Calculations on interstitially incorporated C close to where the SiO2 film meets the 4H-SiC(1-100) substrate (defect bonded to 1 O and 1 Si at q = +2 and to 1 O and 2 Si at q = -2, located in amorphous SiO2 5.1 Å from interface 2) with HSE06 hybrid DFT (remark: one site in one model; shallow levels aren't counted; includes a wider rearrangement of the stack; the defect moves or rebonds away from this site) yield a stable charge with the Fermi level at the VBM of 4H-SiC of 2 e and a stable charge with the Fermi level at the CBM of 4H-SiC of 0.00 e.